Computed values

compound; symmetry; system; theory; remark; result
RhNi2Al3; P4/mmm; Ag atom occupying a Ni lattice site (AgNi), site fraction 1/8; HSE06; -; substitution energy E_sub 1.74 eV
AgTeF6; Fm-3m; (110)-oriented surface, 9.1 Å thick layer; TM; doubtful; WF 6.34 eV
SrPdIn; Pnma; Cd atom occupying a Pd lattice site (CdPd), site fraction 1/8; SOGGA11; -; average DOS within approximately ±0.4 eV of the Fermi level 0.511 states/eV per atom
YSc4AlN6; Cm; S atom occupying a N lattice site (SN) (next to 1 Al, 3 Sc and 2 Y), site fraction 1/12; WC; doubtful: it includes the strain energy of another functional's geometry; substitution energy E_sub 1.75 eV